First-principles data

With r2SCAN, we obtain for La2ScSi2 (space group P4/mbm) a color coordinate L* of 76, an a* of 1, a colour coordinate b* of 6 and a chroma C* of 6.
With r2SCAN, we obtain for Pt₂LaSrP₂ (space group P6₃/mmc) a color coordinate L* of 67, an a* of 2, a colour coordinate b* of 6 and a chroma C* of 6.
Calculations on SnGa₃Rh₄Sr₂ (space group P4̄m2) with r2SCAN yield a color coordinate L* of 81, an a* of -2, a colour coordinate b* of 4 and a chroma C* of 5.
With r2SCAN, we obtain for ZnRuSi₄ (space group I4/mcm) a color coordinate L* of 80, an a* of -1, a colour coordinate b* of 4 and a chroma C* of 4.
With r2SCAN, we obtain for IrCoHf (space group Imma) a color coordinate L* of 82, an a* of 0.00, a colour coordinate b* of 1 and a chroma C* of 1.
With r2SCAN, we obtain for In₂Zr₂Mg (space group P4/mbm) a color coordinate L* of 74, an a* of 3, a colour coordinate b* of -1 and a chroma C* of 3.
Calculations on Bi₄RhNiLa₂ (space group P4̄m2) with r²SCAN+rVV10 yield a color coordinate L* of 75, an a* of 0.00, a colour coordinate b* of 8 and a chroma C* of 8.
With r2SCAN, we obtain for SrZn3 (space group Cmcm) a color coordinate L* of 78, an a* of 2, a colour coordinate b* of -1 and a chroma C* of 3.